{"compound": "monoclinic Ge7 S1 Se7 Sn1", "space_group": "Pm, #6", "system": "+1.5% uniaxial strain parallel to [001]", "method": "optB88-vdW", "remark": "doubtful", "effective mass of electrons [mₑ]": 0.33}
{"compound": "B2NP", "space_group": "P-4m2", "method": "WC", "effective mass of electrons [mₑ]": 0.25}
{"compound": "hexagonal Ag1 Au4 Pd1", "space_group": "P-6m2, #187", "method": "PET-MAD-S 1.6 (machine-learned potential)", "volume [Å^3/atom]": 18}
{"compound": "ZrPtS2Se2", "system": "sheet, +4.5% uniaxial strain along a shortest lattice vector, other dimensions held", "method": "HSE06@PBE", "calculated electronic band gap [eV]": 1.3}
{"compound": "trigonal Hf1 Mo4 N6 Zr1", "space_group": "P312, #149", "system": "+1% (0001) biaxial strain, out-of-plane dimension fixed", "method": "r2SCAN meta-GGA", "DOS within ~0.4 eV of EF [states/eV per atom]": 0.307, "energy difference ΔE with respect to the unstrained lattice [meV atom⁻¹]": 4.566, "mean in-plane stress (negative in compression) [GPa]": 6.686}
{"compound": "Ge2SbGaTe5", "space_group": "P3m1", "system": "-1% biaxial strain in the (0001) plane", "method": "DFT-LDA", "DOS within ~0.2 eV of EF [states/eV per atom]": 0.302}
{"compound": "In2AlPSb2", "space_group": "C2/m", "system": "at 6 GPa", "method": "PET-MAD-S 1.6 (machine-learned potential)", "volume [Å^3/atom]": 23}
{"compound": "tetragonal Al1 Nb1 O4", "space_group": "P-4m2, #115", "system": "using the ScNbO4 cell parameters", "method": "GW (G0W0 from PBE)", "calculated Eg^dir [eV]": 3.082}